Calculated properties

Mg<sub>3</sub>Zn<sub>3</sub>SSe<sub>2</sub>Te<sub>3</sub> (space group Pm) / GGA-PBEsol / ΔE<sub>f</sub> -0.77 eV per atom
HgPb<sub>2</sub>Cl<sub>4</sub> (space group C2/m) / HSE / atomic volume 40.0 Å3/atom